Relaxed structures from a DFT study of SiH2Cl adsorbed on Co/Si-terminated CoSi(100) precovered with 3.4 CO per nm²

They can include metastable forms and reference structures, such as a clean host or a free molecule. Learned potentials proposed many of the starting structures, and made any amorphous part.

A slab (C4ClCo48H2O4Si49), relaxed in rev-vdW-DF2 with the first 48 atoms held:
108
Lattice="12.4992 0 0 -3.1248 9.3744 0 0 0 25" pbc="T T F"
Co 0 2.219 6
Co 6.25 2.219 6
Co 3.125 5.344 6
Co 9.374 5.344 6
Co 0 8.469 6
Co 6.25 8.469 6
Si 0.983 0 6.055
Si 7.232 0 6.055
Si 4.107 3.125 6.055
Si 10.357 3.125 6.055
Si 0.983 6.25 6.055
Si 7.232 6.25 6.055
Si 4.687 0.58 6.874
Si 10.937 0.58 6.874
Co 2.468 1.562 6.929
Co 8.718 1.562 6.929
Si 1.562 3.704 6.874
Si 7.812 3.704 6.874
Co -0.657 4.687 6.929
Co 5.593 4.687 6.929
Si -1.562 6.829 6.874
Si 4.687 6.829 6.874
Co 2.468 7.812 6.929
Co 8.718 7.812 6.929
Co 4.687 2.468 8.21
Co 10.937 2.468 8.21
Co 1.562 5.593 8.21
Co 7.812 5.593 8.21
Co -1.562 8.718 8.21
Co 4.687 8.718 8.21
Si 0.58 1.562 8.264
Si 6.829 1.562 8.264
Si 3.704 4.687 8.264
Si 9.954 4.687 8.264
Si 0.58 7.812 8.264
Si 6.829 7.812 8.264
Co 5.344 0 9.139
Co 11.594 0 9.139
Si 3.125 0.983 9.084
Si 9.374 0.983 9.084
Co 2.219 3.125 9.139
Co 8.469 3.125 9.139
Si 0 4.107 9.084
Si 6.25 4.107 9.084
Co -0.906 6.25 9.139
Co 5.344 6.25 9.139
Si 3.125 7.232 9.084
Si 9.374 7.232 9.084
Co 0.004 2.22 10.434
Co 6.261 2.227 10.423
Co 3.14 5.338 10.417
Co 9.382 5.339 10.428
Co 0.011 8.472 10.42
Co 6.274 8.462 10.426
Si 0.99 0.003 10.491
Si 7.233 0.004 10.472
Si 4.117 3.131 10.492
Si 10.36 3.13 10.497
Si 0.986 6.253 10.487
Si 7.237 6.252 10.496
Si 4.707 0.567 11.291
Si 10.958 0.582 11.3
Co 2.474 1.566 11.34
Co 8.718 1.562 11.299
Si 1.583 3.69 11.293
Si 7.831 3.684 11.316
Si -1.554 6.832 11.294
Si 4.704 6.793 11.287
Co 2.452 7.813 11.338
Co 8.724 7.82 11.335
Co -0.663 4.692 11.352
Co 5.598 4.677 11.364
Co 4.739 2.435 12.602
Co 1.617 5.563 12.595
Co 7.843 5.578 12.618
Co -1.522 8.702 12.62
Co 4.685 8.654 12.56
Co 11.037 2.48 12.687
Si 0.628 1.481 12.845
Si 9.948 4.709 12.811
Si 6.852 1.502 12.872
Si 3.732 4.604 12.879
Si 0.601 7.745 12.865
Si 6.841 7.728 12.866
Si 9.361 0.785 13.302
Si 3.21 0.879 13.431
Si 0.103 4.039 13.442
Si 3.189 7.114 13.426
Si 6.36 3.99 13.473
Si 9.417 7.204 13.463
Co 8.388 9.321 13.514
Co 2.246 2.984 13.568
Co 8.55 2.975 13.554
Co -0.886 6.143 13.553
Co 5.361 6.103 13.573
Co 2.243 9.235 13.564
Si 10.398 2.728 14.845
H 8.672 3.005 15.132
C 5.492 0.006 15.308
C 2.301 3.103 15.317
C -0.753 6.336 15.29
C 5.471 6.283 15.315
Cl 11.141 0.851 15.787
H 10.869 3.657 15.912
O -0.645 6.495 16.43
O 5.585 0.124 16.453
O 2.342 3.205 16.467
O 5.551 6.418 16.459

A slab (C4ClCo48H2O4Si49), relaxed in rev-vdW-DF2 with the first 48 atoms held:
108
Lattice="12.4992 0 0 -3.1248 9.3744 0 0 0 25" pbc="T T F"
Co 0 2.219 6
Co 6.25 2.219 6
Co 3.125 5.344 6
Co 9.374 5.344 6
Co 0 8.469 6
Co 6.25 8.469 6
Si 0.983 0 6.055
Si 7.232 0 6.055
Si 4.107 3.125 6.055
Si 10.357 3.125 6.055
Si 0.983 6.25 6.055
Si 7.232 6.25 6.055
Si 4.687 0.58 6.874
Si 10.937 0.58 6.874
Co 2.468 1.562 6.929
Co 8.718 1.562 6.929
Si 1.562 3.704 6.874
Si 7.812 3.704 6.874
Co -0.657 4.687 6.929
Co 5.593 4.687 6.929
Si -1.562 6.829 6.874
Si 4.687 6.829 6.874
Co 2.468 7.812 6.929
Co 8.718 7.812 6.929
Co 4.687 2.468 8.21
Co 10.937 2.468 8.21
Co 1.562 5.593 8.21
Co 7.812 5.593 8.21
Co -1.562 8.718 8.21
Co 4.687 8.718 8.21
Si 0.58 1.562 8.264
Si 6.829 1.562 8.264
Si 3.704 4.687 8.264
Si 9.954 4.687 8.264
Si 0.58 7.812 8.264
Si 6.829 7.812 8.264
Co 5.344 0 9.139
Co 11.594 0 9.139
Si 3.125 0.983 9.084
Si 9.374 0.983 9.084
Co 2.219 3.125 9.139
Co 8.469 3.125 9.139
Si 0 4.107 9.084
Si 6.25 4.107 9.084
Co -0.906 6.25 9.139
Co 5.344 6.25 9.139
Si 3.125 7.232 9.084
Si 9.374 7.232 9.084
Co 0.03 2.232 10.407
Co 6.269 2.23 10.426
Co 3.133 5.346 10.422
Co 9.386 5.345 10.415
Co 0.014 8.464 10.418
Co 6.252 8.466 10.411
Si 0.989 0.004 10.482
Si 7.232 0.009 10.498
Si 4.116 3.131 10.492
Si 10.372 3.126 10.475
Si 0.98 6.242 10.52
Si 7.229 6.261 10.479
Si 4.711 0.559 11.294
Si 10.935 0.561 11.282
Co 2.474 1.556 11.331
Co 8.713 1.563 11.33
Si 1.59 3.685 11.306
Si 7.821 3.687 11.319
Si -1.55 6.819 11.302
Si 4.694 6.817 11.296
Co 8.702 7.831 11.325
Co -0.637 4.669 11.392
Co 5.582 4.688 11.361
Co 2.454 7.809 11.357
Co 10.994 2.409 12.542
Co 4.751 2.43 12.591
Co 1.581 5.528 12.644
Co 7.829 5.607 12.575
Co -1.524 8.711 12.59
Co 4.721 8.692 12.602
Si 9.945 4.653 12.71
Si 0.601 1.49 12.845
Si 6.88 1.517 12.916
Si 3.729 4.606 12.883
Si 0.579 7.714 12.921
Si 6.832 7.768 12.865
Si 3.224 0.854 13.413
Si 9.439 0.925 13.442
Si 3.184 7.114 13.436
Si 9.404 7.172 13.427
Co 2.298 2.943 13.55
Co 8.513 3.07 13.537
Si 6.36 4.02 13.47
Si 0.11 3.898 13.558
Co 5.358 6.121 13.565
Co -1.032 6.184 13.556
Co 2.246 9.235 13.566
Co 8.472 9.264 13.561
H -0.985 6.511 15.073
C 5.488 0.02 15.307
C 11.754 0.058 15.298
C 2.375 3.08 15.292
Si -1.129 4.746 15.302
C 5.473 6.288 15.307
Cl 9.424 3.76 15.667
O 11.874 0.191 16.44
O 2.425 3.194 16.441
O 5.566 0.138 16.453
O 5.56 6.42 16.451
H -0.693 4.85 16.723

A slab (C4ClCo48H2O4Si49), relaxed in rev-vdW-DF2 with the first 48 atoms held:
108
Lattice="12.4992 0 0 -3.1248 9.3744 0 0 0 25" pbc="T T F"
Co 0 2.219 6
Co 6.25 2.219 6
Co 3.125 5.344 6
Co 9.374 5.344 6
Co 0 8.469 6
Co 6.25 8.469 6
Si 0.983 0 6.055
Si 7.232 0 6.055
Si 4.107 3.125 6.055
Si 10.357 3.125 6.055
Si 0.983 6.25 6.055
Si 7.232 6.25 6.055
Si 4.687 0.58 6.874
Si 10.937 0.58 6.874
Co 2.468 1.562 6.929
Co 8.718 1.562 6.929
Si 1.562 3.704 6.874
Si 7.812 3.704 6.874
Co -0.657 4.687 6.929
Co 5.593 4.687 6.929
Si -1.562 6.829 6.874
Si 4.687 6.829 6.874
Co 2.468 7.812 6.929
Co 8.718 7.812 6.929
Co 4.687 2.468 8.21
Co 10.937 2.468 8.21
Co 1.562 5.593 8.21
Co 7.812 5.593 8.21
Co -1.562 8.718 8.21
Co 4.687 8.718 8.21
Si 0.58 1.562 8.264
Si 6.829 1.562 8.264
Si 3.704 4.687 8.264
Si 9.954 4.687 8.264
Si 0.58 7.812 8.264
Si 6.829 7.812 8.264
Co 5.344 0 9.139
Co 11.594 0 9.139
Si 3.125 0.983 9.084
Si 9.374 0.983 9.084
Co 2.219 3.125 9.139
Co 8.469 3.125 9.139
Si 0 4.107 9.084
Si 6.25 4.107 9.084
Co -0.906 6.25 9.139
Co 5.344 6.25 9.139
Si 3.125 7.232 9.084
Si 9.374 7.232 9.084
Co 0.015 2.224 10.418
Co 6.261 2.216 10.424
Co 3.124 5.331 10.44
Co 9.386 5.347 10.423
Co 0.005 8.466 10.414
Co 6.263 8.471 10.421
Si 0.981 0.018 10.477
Si 7.239 0.006 10.49
Si 4.111 3.125 10.502
Si 10.36 3.137 10.487
Si 0.989 6.226 10.494
Si 7.242 6.254 10.49
Si 4.72 0.566 11.304
Si 10.946 0.565 11.29
Co 2.463 1.583 11.335
Si 1.572 3.713 11.315
Si 7.831 3.685 11.295
Co -0.642 4.69 11.342
Co 5.598 4.684 11.339
Si -1.566 6.81 11.3
Si 4.726 6.813 11.28
Co 2.491 7.773 11.312
Co 8.701 1.564 11.355
Co 8.707 7.815 11.355
Co 10.959 2.437 12.585
Co 4.734 2.451 12.629
Co 7.865 5.561 12.599
Co -1.561 8.722 12.58
Co 4.741 8.693 12.611
Co 1.649 5.603 12.749
Si 0.538 7.828 12.653
Si 0.582 1.499 12.849
Si 6.834 1.457 12.94
Si 3.754 4.594 12.89
Si 9.983 4.637 12.882
Si 6.862 7.733 12.886
Si 3.182 0.899 13.417
Si 9.446 0.878 13.434
Si 0.017 3.973 13.423
Si 6.344 3.991 13.424
Si 3.274 7.125 13.379
Co -0.866 6.19 13.54
Si 9.463 7.138 13.46
Co 2.158 9.213 13.466
Co 2.195 3.008 13.572
Co 8.495 2.989 13.57
Co 5.389 6.093 13.562
Co 8.481 9.247 13.573
Si 0.939 6.175 14.869
H -0.766 6.457 15.095
C 11.73 0.039 15.315
C 2.339 2.923 15.322
C 8.6 3.13 15.314
C 5.435 6.203 15.311
Cl 1.698 8.153 15.654
H 1.238 5.394 16.099
O 11.825 0.173 16.458
O 2.442 2.851 16.471
O 8.68 3.245 16.46
O 5.466 6.29 16.463

A slab (C4ClCo48H2O4Si49), relaxed in rev-vdW-DF2 with the first 48 atoms held:
108
Lattice="12.4992 0 0 -3.1248 9.3744 0 0 0 25" pbc="T T F"
Co 0 2.219 6
Co 6.25 2.219 6
Co 3.125 5.344 6
Co 9.374 5.344 6
Co 0 8.469 6
Co 6.25 8.469 6
Si 0.983 0 6.055
Si 7.232 0 6.055
Si 4.107 3.125 6.055
Si 10.357 3.125 6.055
Si 0.983 6.25 6.055
Si 7.232 6.25 6.055
Si 4.687 0.58 6.874
Si 10.937 0.58 6.874
Co 2.468 1.562 6.929
Co 8.718 1.562 6.929
Si 1.562 3.704 6.874
Si 7.812 3.704 6.874
Co -0.657 4.687 6.929
Co 5.593 4.687 6.929
Si -1.562 6.829 6.874
Si 4.687 6.829 6.874
Co 2.468 7.812 6.929
Co 8.718 7.812 6.929
Co 4.687 2.468 8.21
Co 10.937 2.468 8.21
Co 1.562 5.593 8.21
Co 7.812 5.593 8.21
Co -1.562 8.718 8.21
Co 4.687 8.718 8.21
Si 0.58 1.562 8.264
Si 6.829 1.562 8.264
Si 3.704 4.687 8.264
Si 9.954 4.687 8.264
Si 0.58 7.812 8.264
Si 6.829 7.812 8.264
Co 5.344 0 9.139
Co 11.594 0 9.139
Si 3.125 0.983 9.084
Si 9.374 0.983 9.084
Co 2.219 3.125 9.139
Co 8.469 3.125 9.139
Si 0 4.107 9.084
Si 6.25 4.107 9.084
Co -0.906 6.25 9.139
Co 5.344 6.25 9.139
Si 3.125 7.232 9.084
Si 9.374 7.232 9.084
Co 0.022 2.211 10.409
Co 6.266 2.228 10.428
Co 3.133 5.349 10.43
Co 9.384 5.344 10.414
Co 0.012 8.47 10.421
Co 6.258 8.469 10.416
Si 7.233 0.011 10.498
Si 4.113 3.131 10.497
Si 10.367 3.111 10.467
Si 0.985 6.255 10.501
Si 7.232 6.262 10.484
Si -2.136 9.37 10.498
Si 4.703 0.563 11.3
Si 10.945 0.561 11.297
Co 2.463 1.56 11.347
Co 8.721 1.564 11.337
Si 1.578 3.689 11.3
Si 7.818 3.686 11.319
Co -0.635 4.663 11.299
Si -1.542 6.806 11.3
Si 4.699 6.822 11.296
Co 8.714 7.821 11.342
Co 5.583 4.691 11.363
Co 2.451 7.816 11.36
Co 4.739 2.434 12.601
Co 10.995 2.437 12.569
Co 1.586 5.562 12.63
Co 7.84 5.601 12.582
Co -1.516 8.675 12.618
Co 4.727 8.699 12.602
Si 9.959 4.627 12.716
Si 0.599 1.49 12.869
Si 6.874 1.521 12.908
Si 3.723 4.609 12.881
Si 0.575 7.699 12.946
Si 6.839 7.766 12.871
Si 3.206 0.874 13.427
Si 0.059 4 13.438
Si 3.198 7.132 13.432
Si 9.445 7.128 13.444
Si 9.445 0.927 13.453
Co 8.506 3.07 13.541
Si 6.352 4.021 13.469
Co -0.98 6.041 13.545
Co 2.243 2.978 13.569
Co 5.356 6.127 13.569
Co 2.238 9.241 13.569
Co 8.486 9.248 13.568
C 5.471 0.016 15.313
C 11.748 0.033 15.311
C 2.343 3.142 15.314
C 5.491 6.289 15.312
Si -1.601 5.407 15.624
Cl 9.273 3.829 15.671
O 5.545 0.13 16.459
O 11.851 0.161 16.454
O 2.419 3.271 16.459
H -0.643 4.693 16.532
O 5.591 6.419 16.454
H 10.183 6.396 16.498

A slab (C4Co48O4Si48), relaxed in rev-vdW-DF2 with the first 48 atoms held:
104
Lattice="12.4992 0 0 -3.1248 9.3744 0 0 0 25" pbc="T T F"
Co 0 2.219 6
Co 6.25 2.219 6
Co 3.125 5.344 6
Co 9.374 5.344 6
Co 0 8.469 6
Co 6.25 8.469 6
Si 0.983 0 6.055
Si 7.232 0 6.055
Si 4.107 3.125 6.055
Si 10.357 3.125 6.055
Si 0.983 6.25 6.055
Si 7.232 6.25 6.055
Si 4.687 0.58 6.874
Si 10.937 0.58 6.874
Co 2.468 1.562 6.929
Co 8.718 1.562 6.929
Si 1.562 3.704 6.874
Si 7.812 3.704 6.874
Co -0.657 4.687 6.929
Co 5.593 4.687 6.929
Si -1.562 6.829 6.874
Si 4.687 6.829 6.874
Co 2.468 7.812 6.929
Co 8.718 7.812 6.929
Co 4.687 2.468 8.21
Co 10.937 2.468 8.21
Co 1.562 5.593 8.21
Co 7.812 5.593 8.21
Co -1.562 8.718 8.21
Co 4.687 8.718 8.21
Si 0.58 1.562 8.264
Si 6.829 1.562 8.264
Si 3.704 4.687 8.264
Si 9.954 4.687 8.264
Si 0.58 7.812 8.264
Si 6.829 7.812 8.264
Co 5.344 0 9.139
Co 11.594 0 9.139
Si 3.125 0.983 9.084
Si 9.374 0.983 9.084
Co 2.219 3.125 9.139
Co 8.469 3.125 9.139
Si 0 4.107 9.084
Si 6.25 4.107 9.084
Co -0.906 6.25 9.139
Co 5.344 6.25 9.139
Si 3.125 7.232 9.084
Si 9.374 7.232 9.084
Co 0.008 2.224 10.427
Co 6.267 2.229 10.425
Co 3.14 5.348 10.419
Co 9.384 5.333 10.419
Co 0.008 8.476 10.424
Co 6.265 8.461 10.419
Si 0.983 0.002 10.497
Si 7.236 0.006 10.484
Si 4.115 3.137 10.491
Si 10.358 3.122 10.505
Si 7.234 6.245 10.495
Si 0.986 6.258 10.488
Si 4.703 0.572 11.294
Si 10.94 0.562 11.305
Co 8.739 1.527 11.31
Co 2.456 1.57 11.348
Si 1.58 3.696 11.292
Si 7.827 3.686 11.304
Co -0.66 4.694 11.347
Si -1.555 6.818 11.303
Si 4.703 6.817 11.292
Co 2.455 7.821 11.337
Co 8.733 7.783 11.299
Co 5.596 4.69 11.359
Co 4.724 2.443 12.591
Co 10.988 2.472 12.633
Co 1.613 5.571 12.594
Co 7.865 5.6 12.616
Co -1.519 8.7 12.621
Co 4.718 8.697 12.581
Si 0.606 1.504 12.879
Si 6.857 1.508 12.864
Si 3.731 4.617 12.864
Si 9.975 4.649 12.881
Si 0.6 7.743 12.863
Si 6.841 7.779 12.863
Si 3.206 0.887 13.432
Co 8.449 3.051 13.408
Si 0.091 4.018 13.434
Si 3.199 7.141 13.421
Si 9.435 7.183 13.441
Co 8.445 9.301 13.418
Si 9.456 0.916 13.468
Si 6.352 4.019 13.471
Co 2.251 2.998 13.568
Co -0.869 6.114 13.565
Co 5.349 6.139 13.552
Co 2.24 9.247 13.56
C 5.496 0.024 15.304
C 2.349 3.146 15.313
C -0.817 6.244 15.313
C 5.456 6.265 15.301
O 5.591 0.136 16.449
O 5.519 6.368 16.449
O 2.428 3.272 16.458
O -0.774 6.345 16.463
